| crystal | functional | result |
|---|---|---|
| rhombohedral Bi<sub>2</sub>Te<sub>3</sub> (0001) on cubic Si (111) | r2SCAN+rVV10 | shortest distance across 2.62 Å |
| fcc Al (100) on tetragonal CdZnTe<sub>2</sub> (001) [zincblende (100)] | r2SCAN+rVV10 | shortest distance across 2.61 Å; interface dipole -0.16 eV |